With PBEsol+DMFT, we obtain for KBTiO4 (I-4) a computed band-gap energy of 5.4 eV.
With r2SCAN0, we obtain for K4OI2 (I4/mmm) a computed band-gap energy of 3.5 eV.
With DSH+SOC, we obtain for CaCd2ZnSe4 (R3m) a computed band-gap energy of 2.2 eV.
With HSE06, we obtain for ScAlN2 (R-3m) (at 5 GPa) a computed band-gap energy of 1.8 eV.
With LC-ωPBE, we obtain for LaTeBr (P4/nmm) a computed band-gap energy of 5.6 eV.
Calculations on BeZn4SSe4 (R3m) with HSE06 yield a computed band-gap energy of 2.7 eV.
Calculations on TaTiSn2C4 (P3m1) with HSE06 yield a computed band-gap energy of 0.0 eV.
With r2SCAN, we obtain for AlB3P4 (Cm) a computed band-gap energy of 0.7 eV.
With evGW@r2SCAN, we obtain for Bi2PbSnO6 (R-3) a computed band-gap energy of 2.8 eV.
With HSE06, we obtain for ZrMoRu (I4mm) a computed band-gap energy of 0.0 eV.
Calculations on PbCd2SeTe2 (Cm) (under uniaxial strain of -1.5% in the [010] direction) with LDA yield a computed band-gap energy of 1.1 eV.
Calculations on CaLaRhPt (Amm2) with HSE06 yield a computed band-gap energy of 0.0 eV.
With HSE06+D3(BJ), we obtain for Ge2BiSbSe6 (R3) a computed band-gap energy of 0.5 eV.
Calculations on HfRuN (P4/nmm) with HSE06 yield a computed band-gap energy of 0.0 eV.
With M05, we obtain for In2PbBr2I2 (C2/m) ((100) biaxial strain, ε∥ = +2.4%, ε⊥ = 0) a computed band-gap energy of 3.1 eV.
Calculations on SrHfSi2O7 (Cmcm) with HSE12 yield a computed band-gap energy of 6.8 eV.